## hydroxylated m-ZrO$_2$($\bar{1}$11) surface (4.5 bridging OH/nm²), reaction O-H* + HfCl4 → O-HfCl3* + HCl at a full inhibitor layer of trimethoxy(propyl)silane (bound by Si(nPr)(OMe)3 + H* → SiC5H13O2* + CH4O; 2.3 per nm²), less one molecule per cell,, 1.33 nm² slab cell, gas phase at 10 Pa
transition-state theory on optB88-vdW//r2SCAN+rVV10 results
remark: not checked against measurements; no saddle was found; the products lie above the transition state; with estimated vibrations
log10 of the site-normalised net rate (s⁻¹) at 150 °C, parallel reactions not considered: 3.3
log10 of the site-normalised net rate (s⁻¹) at 250 °C, parallel reactions not considered: 4.1
log10 of the site-normalised net rate (s⁻¹) at 350 °C, parallel reactions not considered: 4.1